We ran r2SCAN+rVV10 on the (0001) surface of Mn2Ga2S5 [P-3m1] (ending in S over Ga) and found that its surface energy per unit area is 0.14 J/m^2.